Calculated properties

[PBEsol on r²SCAN+rVV10 geometries] a free-standing (100) film of 6 cation layers cut from polar orthorhombic (Pca21) HfO2, polar axis c, with 1 HF taken up on each face per 25 Å² cell (remark: not checked against measurements; sensitive to the arrangement of H): absolute vacuum-level difference between the two surfaces = 0.00 eV
[PBEsol on r²SCAN+rVV10 geometries] freestanding anatase-phase (I41/amd) TiO2 nanosheet with (001) faces and 6 cation layers, 2×2 cell, with 1 H2O taken up on each face per 57 Å² cell (remark: not checked against measurements; sensitive to the arrangement of H): absolute vacuum-level difference between the two surfaces = 0.00 eV
[HSE06 on r²SCAN+rVV10 geometries] a free-standing (100) film of 6 cation layers cut from non-polar orthorhombic (Pbcn) ZrO2, indexed on a 5.0 × 5.6 × 5.2 Å cell, with 1 H2O taken up on each face per 29 Å² cell (remark: not checked against measurements; the Pbcn crystal isn't quite a minimum; sensitive to the arrangement of H): absolute vacuum-level difference between the two surfaces = 0.00 eV, change in ionization potential relative to the bare film (from the bulk VBM, averaged over both surfaces) = -0.89 eV
[PBEsol on r²SCAN+rVV10 geometries] freestanding (100) film of cubic-phase CeO2 (fluorite, space group Fm-3m) with a thickness of 6 cation layers, with 1 H2O taken up on each face per 29 Å² cell (remark: not checked against measurements; sensitive to the arrangement of H): absolute vacuum-level difference between the two surfaces = 0.00 eV
[r²SCAN on r²SCAN+rVV10 geometries] freestanding Hf0.5Zr0.5O2 membrane with (101) faces and 3 cation layers, derived from the tetragonal P42/nmc polymorph, indexed on a 3.6 × 3.6 × 5.2 Å cell, Hf and Zr in alternate planes, with 4 H2O taken up on each face per 45 Å² cell (remark: not checked against measurements; it may have no barrier to the lower form; sensitive to the arrangement of H; only metastable): absolute vacuum-level difference between the two surfaces = 0.03 eV
[LDA on r²SCAN+rVV10 geometries] a free-standing (01-12) film of 8 cation layers cut from α (corundum, R-3c) Al2O3, indexed on a 4.8 × 4.8 × 13.0 Å cell, with 2 H2O taken up on each face per 24 Å² cell (remark: not checked against measurements; sensitive to the arrangement of H): absolute vacuum-level difference between the two surfaces = 0.01 eV
[LDA on r²SCAN+rVV10 geometries] isolated ZnO(10-10) slab of 6 cation planes built from the P6_3mc wurtzite phase, 2×1 cell, with 2 NH3 taken up on each face per 34 Å² cell (remark: not checked against measurements; sensitive to the arrangement of H): absolute vacuum-level difference between the two surfaces = 0.01 eV
[r²SCAN+rVV10] isolated GaN(10-10) slab of 6 cation planes built from the P6_3mc wurtzite phase, 2×1 cell, with 2 H2O taken up on each face per 33 Å² cell (remark: not checked against measurements; sensitive to the arrangement of H): absolute vacuum-level difference between the two surfaces = 0.00 eV, change in ionization potential relative to the bare film (from the bulk VBM, averaged over both surfaces) = 0.38 eV
[PBEsol on r²SCAN+rVV10 geometries] a free-standing (-201) film of 6 cation layers cut from β (C2/m) Ga2O3, indexed on a 12.2 × 3.0 × 5.8 Å cell, 2×1 cell, with 4 HF taken up on each face per 45 Å² cell (remark: not checked against measurements; sensitive to the arrangement of H): absolute vacuum-level difference between the two surfaces = 0.00 eV
[PBEsol on r²SCAN+rVV10 geometries] a free-standing (11-20) film of 10 cation layers cut from wurtzite (P63mc) AlN, with 4 H2O taken up on each face per 27 Å² cell (remark: not checked against measurements; some molecules are loosely bound and turn easily; sensitive to the arrangement of H): absolute vacuum-level difference between the two surfaces = 0.00 eV
[r²SCAN+rVV10] free-standing rutile (P42/mnm) SnO2(100) slab with 6 cation layers, 2×1 cell, with 1 NH3 taken up on each face per 30 Å² cell (remark: not checked against measurements; sensitive to the arrangement of H): absolute vacuum-level difference between the two surfaces = 0.00 eV, change in ionization potential relative to the bare film (from the bulk VBM, averaged over both surfaces) = -2.07 eV